Computed values

HF-assisted hydrolysis of the Si–Cl bond in SiH3-Cl in aqueous solution, with 3 extra explicit water molecules and 1 M etchant, via an associative route / B3LYP-D4/C-PCM (remark: this method missed its lab check) / Gibbs free energy increase at 25 °C between the two points that define the ωB97M-V barrier 34.8 kJ/mol
the aqueous oxidation of the Ge-Ge bond of Ge(SiH3)2(OH)-GeH3 (a cluster model of SiGe) by H2O2, 3 further explicit waters, etchant at 1 mol/L, one-step oxidation / B3LYP-D4/C-PCM (remark: this method missed its lab check; B3LYP-D4 and ωB97M-V disagree, so the saddle may be misplaced; ωB97M-V's barriers for Ge and SiGe are far above those from measured etch rates) / Gibbs free energy increase at 25 °C between the two points that define the ωB97M-V barrier 128.2 kJ/mol